BaAlGaB2O7 (#146) by DFT (PBEsol) (remark: without LO-TO splitting) => highest Γ-point phonon frequency 1280 cm-1
CdHgZn2S4 (R3m) by r2SCAN meta-GGA (remark: without LO-TO splitting) => highest Γ-point phonon frequency 333 cm-1
BaPb3S4 (#65) by r2SCAN meta-GGA (remark: without LO-TO splitting) => highest Γ-point phonon frequency 251 cm-1
KIrS2 (#164) by PET-MAD-S 1.6 (machine-learned potential) (remark: without LO-TO splitting) => highest Γ-point phonon frequency 319 cm-1
CdSnO3 (cadmium metastannate) (#11), -2.25% [010] uniaxial strain by r2SCAN meta-GGA (remark: without LO-TO splitting) => highest Γ-point phonon frequency 684 cm-1
Li2CdI4 (P-42m), +2.4% biaxial strain in the (001) plane, other dimensions held by r2SCAN+D3(BJ)-ATM (remark: without LO-TO splitting) => highest Γ-point phonon frequency 292 cm-1
CdI2-type hafnium(IV) selenide, 6 GPa by r2SCAN+D3(BJ) (remark: without LO-TO splitting) => highest Γ-point phonon frequency 238 cm-1
Ni2PdIn (#123) by DFT (PBEsol) (remark: without LO-TO splitting) => highest Γ-point phonon frequency 243 cm-1
K2HfTeO6 (Fm-3m), +1.2% uniaxial strain along [001] by r2SCAN meta-GGA (remark: without LO-TO splitting) => highest Γ-point phonon frequency 839 cm-1
SrCa2F6 (#162), (0001) biaxial strain, ε_∥ = +1.6%, ε_⊥ = 0 by PET-OMat-S (machine-learned potential) (remark: without LO-TO splitting) => highest Γ-point phonon frequency 356 cm-1
Ca2LaAlN (P4/mmm) by PET-MAD-S 1.6 (machine-learned potential) (remark: without LO-TO splitting) => highest Γ-point phonon frequency 315 cm-1
VPt (Pm-3m), on the lattice of VRu by r2SCAN meta-GGA (remark: without LO-TO splitting) => highest Γ-point phonon frequency 228 cm-1